Simulation summary

clean ZrN(100) surface after uptake of 4.8 Br atoms/nm², in-plane supercell area: 0.84 nm2 / rev-vdW-DF2//r2SCAN+rVV10 / electronic work function: 5.61 eV / change in work function from the unmodified surface: 2.89 eV
osmium monosilicide (Pm-3m, no. 221), freestanding (110) thin film (t = 1.46 nm), 7-layer slab / RPBE on rescaled r2SCAN geometries (remark: this method missed its lab check on elements' work functions) / workfunction ϕ: 4.92 eV
Br adsorbed on clean Al(100), coverage 0.8 nm⁻², in-plane supercell area: 1.27 nm2 / rev-vdW-DF2//r2SCAN+rVV10 (remark: r2SCAN+rVV10 missed its lab check on level shifts) / electronic work function: 4.50 eV / change in work function from the unmodified surface: 0.06 eV
tantalum(III) nitride (P-6m2, no. 187), freestanding (0001) thin film (t = 0.72 nm), 5-atomic-layer slab, Ta termination on both surfaces, ordered H overlayer adsorbed on the upper one at a coverage of 6.7 atoms/nm² / PBEsol on rescaled r2SCAN geometries (remark: this method missed its lab check on elements' work functions) / electron work function W, mean of the top and bottom sides: 5.00 eV